Simulation summary

When MoMnP (Pnma) is calculated with r2SCAN, the Mo 4d PDOS at EF (states/eV/Mo atom) is 0.61, the Mn 3d PDOS at EF (states/eV/Mn atom) is 0.58 and the P 3p PDOS at EF (states/eV/P atom) is 0.068.
When Mg2ScUO6 (R3) is calculated with r2SCAN+U, the absolute difference between majority- and minority-spin VBM energies is 1.20 eV and the absolute difference between majority- and minority-spin CBM energies is 0.21 eV.